Formula  Symmetry  Functional  Lowest optical phonon at the zone centre (negative if imaginary) [cm⁻¹]
AlGa2AsSb2  Imm2  DFT (PBE)  51.59
ordered GaP0.5As0.25Sb0.25  R3m  MACE-MPA-0 (machine-learned potential)  43.28
SnZnO3  C2/m  DFT (PBEsol)  83.17
Al3Ag2Ni  P4/mmm  PET-OMat-S (machine-learned potential)  53.04
AlIn2As2Sb  Imm2  PET-OMAD-S+D3(BJ) (machine-learned potential)  44.32
SnPbSTe  R3m  DFT (PBE)  30.12
BeGeAs2  R3m  PET-MAD-S 1.6 (machine-learned potential)  74.53
Ge3SSeTe  Cm  MACE-MPA-0 (machine-learned potential)  37.80